DFT results

- additional O atom in a-Ti₃₇Al₂₇C₃₆, average over simulation cells, zero-point energy not included: PBEsol on rescaled r2SCAN geometries (remark: not checked against measurements; the glass itself settled at a site, which makes this unsure; a site's energy may be too low, if the glass itself settled; a most stable site has a host atom moved to another place, and a lower one may have been missed; for H in metallic glasses such barriers are mostly above the measured ones; a learned potential made the glass) activation barrier for diffusion 1.41 eV
- additional F atom in a-Ta₄N₅, in one cell, at the highest saddle of the easiest endless path, with nearby atoms Ta 2.18, Ta 2.21, N 2.29, N 2.42, N 2.43 Å away, without zero-point energy: PBEsol on rescaled r2SCAN geometries (remark: not checked against measurements; a most stable site has a host atom moved to another place, and a lower one may have been missed; for H in metallic glasses such barriers are mostly above the measured ones; a learned potential made the glass) activation barrier for diffusion 3.32 eV
- additional N atom in a-TaN, one supercell, highest-energy transition state of the easiest percolating path, with Ta atoms at 1.96, 2.29 and 2.36 Å, ZPE not included: RPBE on rescaled r2SCAN geometries (remark: not checked against measurements; the glass itself settled at a site, which makes this unsure; a most stable site has a host atom moved to another place, and a lower one may have been missed; exchange with the host's own atoms wasn't searched, and may be easier; for H in metallic glasses such barriers are mostly above the measured ones; a learned potential made the glass) activation barrier for diffusion 2.47 eV
- additional N atom in a-Ta₄N₅, average over simulation cells, zero-point energy not included: RPBE on rescaled r2SCAN geometries (remark: not checked against measurements; the glass itself settled at a site, which makes this unsure; a most stable site has a host atom moved to another place, and a lower one may have been missed; an unconverged hop may be higher; exchange with the host's own atoms wasn't searched, and may be easier; for H in metallic glasses such barriers are mostly above the measured ones; a learned potential made the glass) activation barrier for diffusion 3.45 eV
- additional O atom in a-TiSi, in one cell, at the highest saddle of the easiest endless path, with nearby atoms Si 1.69, Ti 2.00, Ti 2.06 Å away, without zero-point energy: PBEsol on rescaled r2SCAN geometries (remark: not checked against measurements; a site's energy may be too low, if the glass itself settled; for H in metallic glasses such barriers are mostly above the measured ones; a learned potential made the glass) activation barrier for diffusion 1.96 eV
- additional F atom in a-Mo₂C, in one cell, at the highest saddle of the easiest endless path, with nearby atoms Mo 2.04, Mo 2.06, Mo 2.24, Mo 2.36, Mo 2.49 Å away, without zero-point energy: PBEsol on rescaled r2SCAN geometries (remark: not checked against measurements; a most stable site has a host atom moved to another place, and a lower one may have been missed; an unconverged hop may be higher; for H in metallic glasses such barriers are mostly above the measured ones; a learned potential made the glass) activation barrier for diffusion 1.78 eV
- additional Cl atom in a-Ta₃₆Si₁₄N₅₀, in one cell, at the highest saddle of the easiest endless path, with nearby atoms Ta 2.25, N 2.30, Ta 2.31, Ta 2.45, N 2.53, Ta 2.79 Å away, without zero-point energy: RPBE on rescaled r2SCAN geometries (remark: not checked against measurements; a most stable site has a host atom moved to another place, and a lower one may have been missed; for H in metallic glasses such barriers are mostly above the measured ones; a learned potential made the glass) activation barrier for diffusion 4.12 eV
- additional F atom in a-Ti₄₂Si₈N₅₀, in one cell, at the highest saddle of the easiest endless path, with nearby atoms Ti 2.01, Ti 2.03, Ti 2.07, N 2.30, Ti 2.49 Å away, without zero-point energy: PBEsol on rescaled r2SCAN geometries (remark: not checked against measurements; a most stable site has a host atom moved to another place, and a lower one may have been missed; for H in metallic glasses such barriers are mostly above the measured ones; a learned potential made the glass) activation barrier for diffusion 2.16 eV
- additional O atom in a-Ti₃₅Si₂₂N₄₃, in one cell, at the highest saddle of the easiest endless path, with nearby atoms Si 1.70, Ti 1.98, Ti 2.09 Å away, without zero-point energy: RPBE on rescaled r2SCAN geometries (remark: not checked against measurements; a site's energy may be too low, if the glass itself settled; a most stable site has a host atom moved to another place, and a lower one may have been missed; for H in metallic glasses such barriers are mostly above the measured ones; a learned potential made the glass) activation barrier for diffusion 1.88 eV
- additional N atom in a-Ti₃₇Al₂₇C₃₆, in one cell, at the highest saddle of the easiest endless path, with nearby atoms Al 1.84, Ti 2.01, Al 2.08, Ti 2.47 Å away, without zero-point energy: PBEsol on rescaled r2SCAN geometries (remark: not checked against measurements; the glass itself settled at a site, which makes this unsure; for H in metallic glasses such barriers are mostly above the measured ones; a learned potential made the glass) activation barrier for diffusion 2.06 eV
- additional N atom in a-W₂N, average over simulation cells, zero-point energy not included: PBEsol on rescaled r2SCAN geometries (remark: not checked against measurements; the glass itself settled at a site, which makes this unsure; the glass itself settled at a saddle, which makes this unsure; leaves out a cell with no converged saddle; exchange with the host's own atoms wasn't searched, and may be easier; for H in metallic glasses such barriers are mostly above the measured ones; a learned potential made the glass) activation barrier for diffusion 2.59 eV